Simulation summary

- tetragonal strontium titanium rhenium oxide Sr2TiReO6 (space group I4/m, No. 87): r2SCAN density 6.86 g/cm³, cohesive energy 6.18 eV/atom
- RbDy2AlO5 (space group P2): r2SCAN density 6.26 g/cm³
- CaCu5-type YCu5: r2SCAN density 7.74 g/cm³, cohesive energy 4.13 eV/atom, states at Fermi level 0.467 per eV per atom
- orthorhombic strontium gallium silicide Sr2Ga3Si4 (space group Cmc2_1, No. 36): r2SCAN density 3.93 g/cm³, energy above competing phases 104 meV/atom, cohesive energy 3.72 eV/atom, states at Fermi level 0.26 per eV per atom
- WO2 (space group P63/mmc): rev-vdW-DF2 density 10.28 g/cm³, energy above competing phases 34 meV/atom; vs expt.: WO2 (monoclinic, P21/c): density 10.8 g/cm³ (298 K)
- monoclinic tungsten molybdenum oxide WMoO5 (space group P2_1/c, No. 14): r²SCAN+rVV10 density 7.45 g/cm³, energy above competing phases 32 meV/atom, cohesive energy 6.32 eV/atom, states at Fermi level 0.18 per eV per atom
- Fe3Ni24Ge4Sb (space group Pm-3m): r2SCAN density 9.22 g/cm³, energy above competing phases 36 meV/atom, cohesive energy 4.64 eV/atom, states at Fermi level 0.69 per eV per atom
- orthorhombic Sr5P2O2 (space group Pmn2_1, No. 31): r2SCAN density 3.73 g/cm³, energy above competing phases 175 meV/atom, cohesive energy 4.25 eV/atom
- hexagonal titanium tungsten silicide TiW3Si2 (space group P6_122, No. 178): r2SCAN density 12.48 g/cm³, energy above competing phases 26 meV/atom, cohesive energy 6.66 eV/atom, states at Fermi level 0.56 per eV per atom
- MgWN2 (space group P63/mmc): r2SCAN density 10.13 g/cm³, energy above competing phases -198 meV/atom, cohesive energy 5.89 eV/atom
- MgGa2C2 (space group P3): r2SCAN density 4.21 g/cm³, energy above competing phases 44 meV/atom, cohesive energy 4.57 eV/atom, states at Fermi level 0.17 per eV per atom
- tetragonal Li7SbSe2 (space group I4/mmm, No. 139): r2SCAN density 3.05 g/cm³, energy above competing phases 28 meV/atom, cohesive energy 2.99 eV/atom
- Ca2Y2O5 (space group P-3m1): r2SCAN density 4.50 g/cm³, energy above competing phases 62 meV/atom, cohesive energy 6.48 eV/atom
- triclinic Li3MgTi6V2N12 (space group P-1, No. 2): r2SCAN density 4.56 g/cm³, energy above competing phases 27 meV/atom, cohesive energy 5.73 eV/atom, states at Fermi level 0.15 per eV per atom
- monoclinic ruthenium tungsten oxide RuWO6 (space group P2/m, No. 10): r²SCAN+rVV10 density 6.61 g/cm³, energy above competing phases 153 meV/atom, cohesive energy 5.51 eV/atom, states at Fermi level 0.29 per eV per atom
- orthorhombic vanadium gold germanide V2AuGe (space group Pmmn, No. 59): r2SCAN density 10.13 g/cm³, energy above competing phases 174 meV/atom, cohesive energy 4.31 eV/atom, states at Fermi level 0.77 per eV per atom